Calculated properties

Within r2SCAN+rVV10, the band of the torsion of OH bonded to Si (mixed with the bend of OH bonded to Ta; the higher in wavenumber of 2 such; one mode per cell) at the reacting site before the step Ta-O-H* + HfCl4 → Ta-O-HfCl3* + HCl (earlier: TaCl5 binds at O-H and loses Cl as HCl, then H2O replaces the grafted group's Cl with OH, releasing HCl (four times)) on α-cristobalite SiO2(101) with 4.9 single silanols per nm² (1.6 nm² cell) (remark: not checked against measurements) is found to have an infrared intensity per cell for polarization perpendicular to the surface of 18 km/mol.